First-principles data

* PbSnFe (Ima2), spins alternating (110) planes: GGA-PBEsol net magnetic moment 0.00 μB/atom
* TaVS2Se2 (R3m), on the lattice of TaMoS2Se2: optB88-vdW net magnetic moment 0.14 μB/atom